Calculations on Fm-3m Ir2P(110) on Fd-3m Bi2Sn2O7(110) with r2SCAN+rVV10 yield a shortest distance across of 1.58 Å and an interface dipole of 0.24 eV. Calculations on tetragonal Y₂Ge₂O₇(001) deposited on tetragonal HgCdTe₂(001) [zincblende (100)] with r2SCAN+rVV10 yield a shortest distance across of 2.35 Å. Calculations on α-Co₂Si(001) deposited on rhombohedral InSe(0001) with r2SCAN+rVV10 yield a shortest distance across of 2.26 Å and an interface dipole of -0.48 eV. Calculations on cubic Ge(111) deposited on cubic Si(111) with r2SCAN+rVV10 yield a shortest distance across of 2.39 Å. With r2SCAN+rVV10, we obtain for Pnma SrRuO3(101) on Fd-3m La2Sn2O7(100) a shortest distance across of 1.95 Å and an interface dipole of -1.37 eV. Calculations on cubic TiW(111) [bcc (111)] deposited on antifluorite Na₂Te(111) with r2SCAN+rVV10 yield a shortest distance across of 2.97 Å and an interface dipole of 1.46 eV. Calculations on cubic Laves phase MgCu₂(100) deposited on tetragonal ZnSiAs₂(100) with r2SCAN+rVV10 yield a shortest distance across of 2.30 Å and an interface dipole of -0.39 eV. Calculations on cubic PrH₂(111) deposited on ε-GaSe(0001) with r2SCAN+rVV10 yield a shortest distance across of 3.00 Å and an interface dipole of -0.66 eV. With r2SCAN+rVV10, we obtain for tetragonal TiAl(001) deposited on cubic Y₂O₃(110) a shortest distance across of 1.88 Å and an interface dipole of 3.19 eV. Calculations on hexagonal Tb(0001) deposited on tetragonal MgF₂(100) with r2SCAN+rVV10 yield a shortest distance across of 2.25 Å and an interface dipole of -0.57 eV. Calculations on monoclinic CuAl(001) deposited on orthorhombic CaSnO₃(010) with r2SCAN+rVV10 yield a shortest distance across of 1.75 Å and an interface dipole of -0.13 eV. Calculations on cubic CoAl(110) deposited on cubic AlP(110) with r2SCAN+rVV10 yield a shortest distance across of 2.24 Å and an interface dipole of 0.71 eV. With r2SCAN+rVV10, we obtain for tetragonal Mo₅Si₃(110) deposited on rhombohedral MgAl₂Se₄(0001) a shortest distance across of 2.69 Å and an interface dipole of 0.94 eV. With r2SCAN+rVV10, we obtain for R-3m Ti8C5(01-12) on P-62m TaN(11-20) a shortest distance across of 1.50 Å. With r2SCAN+rVV10, we obtain for NaCl-type NdSb(100) deposited on cubic Si(111) a shortest distance across of 2.71 Å. Calculations on P42/nmc ZrO2(001) on Fd-3m C(100) with r2SCAN+rVV10 yield a shortest distance across of 1.43 Å and an interface dipole of -1.23 eV.